Calculated properties

Crystal, Symmetry, Case, Functional, Remark, Result
cubic GaAs (gallium monoarsenide), F-43m, "Ni_i at the As-terminated core of the 30° Shockley partial, Burgers vector 1/6⟨112⟩, line along ⟨110⟩, glide plane (111), core structure: glide set, with its core atoms paired along the line, one defect per 16.0 Å of line", r²SCAN, "not checked against measurements; includes the potential of a charged line, which depends on the cell", Fermi level above the bulk VBM at which the defect at the core changes between charge states 0 and -1 0.22 eV
Si, Fd-3m, "Si vacancy at the perfect 60° dislocation, Burgers vector 1/2⟨110⟩, line along ⟨110⟩, glide plane (111), core structure: glide set, with a 5/7 ring and its core atoms paired along the line, one defect per 15.4 Å of line", r²SCAN, not checked against measurements, ε(+1/0) − E_VBM in the bulk 0.03 eV; ε(0/-1) − E_VBM in the bulk 0.56 eV; ε(-1/-2) − E_VBM in the bulk 0.70 eV